Calculated properties

At the r²SCAN+rVV10 level, a (11-1)-oriented TaS4 surface (C2/c, monoclinic) (outermost layer 3 S, subsurface S) shows a S surface-atom displacement along the outward normal, referenced to the slab center of 0.00 Å.